Simulation summary

Crystal	Symmetry	Case	Functional	Remark	E_surf [J/m2]	lab value
MgCdZnO3	P3m1	(11-20) face, thickness t = 6.3 Å	DFT (PBE)	-	1.17	-
AgCu2AuSn2	I4mm	(100) surface, 8.2 Å film	DFT (PBEsol)	-	0.94	-
stishovite (SiO2)	-	(0 0 1) face, thickness t = 4.0 Å	DFT (PBE)	-	2.83	SiO2 (amorphous): mean surface energy 0.259 J/m² (296 K, surface enthalpy, dried precipitated silica gel, heat of solution calorimetry)
ordered Ga0.5Al0.5N	Pmn21	(1 0 0) face, thickness t = 7.9 Å	DFT-LDA	doubtful: it includes the strain energy of another functional's geometry	2.23	-
MgZn2S3	Cc	(010) surface, 5.7 Å film	DFT (PBEsol)	doubtful: it includes the strain energy of another functional's geometry	0.70	-
InGaNAs	P3m1	(11-20) face, thickness t = 3.8 Å	DFT (PBEsol)	-	0.50	-
epsilon-Cu3Sb	-	(1 0 0) face, thickness t = 6.4 Å	MACE-MPA-0 (machine-learned potential)	-	0.70	-
face-centered cubic Pt	-	(1 1 1) face, thickness t = 6.9 Å	EAM (force field)	-	1.45	Pt (Fm-3m): mean surface energy 2.28 J/m² (at the melting point)
MgTiO3	C2/m	(100) surface, 6.3 Å film	MACE-MPA-0 (machine-learned potential)	-	0.19	-
Bi2O2Te	I4/mmm	(1 0 1) face, thickness t = 11.4 Å	DFT (PBEsol)	-	0.52	-
In2AlAs3	Imm2	(1 0 0) face, thickness t = 8.4 Å	DFT (PBEsol)	-	0.61	-
Nb2CN	Pmmn	(0 0 1) face, thickness t = 12.5 Å	DFT (PBEsol)	-	2.19	-